Task: estimate the RPBE result for SiH<sub>4</sub> on the bare TiC(100) surface (coverage 0.82 per nm², intact) (remark: at best metastable, as a reacted form is lower in r2SCAN+rVV10).
Answer: shortest bond from adsorbate Si to surface C 1.88 Å